Within PET-MAD-S 1.6 (machine-learned potential), Sn₃Si₄Ge₇ in R3m (remark: without LO-TO splitting) is found to have a top zone-centre optical mode of 400 cm^-1.